- YTl6H (P4/nmm): r2SCAN+rVV10, from the Fermi surface mean plasma frequency 4.74 eV
- KRh2As2 (I4/mmm): r²SCAN volume per atom 21.4 Å3/atom
- Cs3VSe4 (I-43m): HSE computed electronic band gap 2.33 eV
- Na24BeTe7F12 (P3m1): r2SCAN, quasi-harmonic to first order mean linear thermal expansion coefficient at 300 K from r2SCAN 31.8 ppm/°C, mode-averaged Grüneisen parameter at 300 K calculated with the r²SCAN functional 1.55, r2SCAN thermal pressure coefficient at 300 K 3.09 MPa/K
- FeIr4 (I4/mmm): r²SCAN volume per atom 13.8 Å3/atom
- HgScI5 (I-4): r2SCAN+rVV10, averaged at 300 K direction-averaged hole mass 1.10 m_e
- YPaPt4 (I4mm): r²SCAN magnetic moment 0.00 Bohr magnetons per atom
- Sr2ThMn2As4 (C2/m): r²SCAN hole effective mass in the heaviest direction 2.48 m_e, energy separation to the next band at the valence band maximum 0.95 eV, minimum CB to CB+1 separation ΔE_min around the CBM 0.71 eV, smallest energy separation to the next band among states near the valence band maximum 0.40 eV